* gallium zinc oxide (amorphous, 5 Ga per 1 Zn), O atom (neighbours Ga at 1.85 Å (which has 4 O), Ga at 2.02 Å (4 O), Ga at 2.06 Å (5 O), Ga at 2.13 Å (6 O)), defect-free, melt-quenched sample 8, broadened by 1 eV, energy scale aligned to the experimental peak of ZnO: r2SCAN with a full core hole (remark: such values missed their lab check; a learned potential made the glass) O K-edge XANES onset energy at σ = 0.25 Mb 533.20 eV, spectral centroid E$_{c}$ of the oxygen K-edge absorption in the range 528 to 548 eV 538.74 eV, location of the 1st of 3 maxima in the O K-edge absorption cross-section 534.7 eV, E$_{peak}$ (O K-edge XAS, 2nd of 3 peaks) 538.6 eV, O K-edge absorption peak energy (3rd of 3 peaks) 542.2 eV